At the DFT (r2SCAN) level, an O atom (bonded to 1 In and 2 Ga; 2.94 Å from the defect) at interstitial H (charge -1; as a hydroxyl; nearest metals Ga at 2.4 Å, Zn at 2.5 Å, Ga at 2.6 Å, Zn at 2.6 Å and Zn at 3.0 Å) in low-density non-crystalline InGaZnO4 (mass density 5.24 g/cm³) (remark: not checked against measurements; a learned potential made the glass; metals trap two of the electrons, and in HSE06 such forms are almost never as stable as charge +1; includes a lasting rearrangement of the glass; without the cell's charged background, about 0.2 eV higher per unit of positive charge; with the core hole its sign may differ) shows an initial-state O 1s binding-energy shift (relative to its element's mean in the defect-free film) of 0.24 eV and an initial-state O 1s binding-energy shift (relative to the same atom without the defect) of 0.22 eV.